formula; space group; case; functional; result
GeSb2STe3; -; sheet; GGA-PBEsol; "cell length a 4.101 Å; ⟨dNN⟩ 2.874 Å; out-of-plane distance between the outermost atoms 10.44 Å; average distance from S to its 6 nearest neighbors 2.888 Å"
YAgIn; I4mm, no. 107; -; PET-OMat-S (machine-learned potential); heat of formation -0.31 eV/atom
InGaSeTe; R3m, no. 160; sheet, 3-layer-thick film; PET-OMAD-S+D3(BJ) (machine-learned potential); cleaving energy 0.54 J/m^2
delafossite PtCoO2; -; iron incorporated on the cobalt sublattice, -2.25% biaxial strain in the (0001) plane (indexed on the ordered cell), 25% Fe doping; GGA-PBE; "electronic density of states near the Fermi level (within about 0.4 eV) 0.412 states/eV per atom; spin polarization near the Fermi level -43.90 %; total magnetization of the cell 0.608 μ_B; largest local spin magnetic moment μ_spin 0.690 μ_B"